1. Pd2AlCu (Pmmm), 3 + 3 superlattice: SevenNet-0 (machine-learned potential) E_f -0.55 eV/atom
2. InAl2GaAsPSb2 (P1), 2 + 2 superlattice: EV93 electron effective mass m* 0.21 m_0
3. CaTlSCl, sheet, two layers, turned 180°, Tl over S: r²SCAN+rVV10 bilayer binding energy 0.181 J/m2
4. ordered Sc0.5In0.5N (Pmn21), 2 + 2 superlattice: r2SCAN theoretical electronic band gap 1.87 eV
5. Sn3Te (P4/mmm): rMS-RPBEl E_f -0.08 eV/atom
6. SnGeSe4 (P2221), 4 + 4 superlattice: PBEsol average volume per atom 28.6 A^3/atom
7. HfCuGa (P63/mmc): PBEsol density of states within about 0.4 eV of the Fermi energy 0.624 states/eV per atom
8. potassium metaaluminate (KAlO2) (P63/mmc): PBEsol E_f -2.47 eV/atom [measured: KAlO2 (Pbca): formation enthalpy = -1141 kJ/mol, or -2.956 eV/atom (298 K)]
9. Cr2FeGa (Immm): PBEsol average volume per atom 11.3 A^3/atom
10. Ga4P2SbAs (Pm), 2 + 2 superlattice: AM05 average volume per atom 23.2 A^3/atom
11. CaIrPtSi2 (P4/nmm): SevenNet-0 (machine-learned potential) average volume per atom 17.3 A^3/atom
12. B19 WIr: WC density of states within about 0.4 eV of the Fermi energy 0.641 states/eV per atom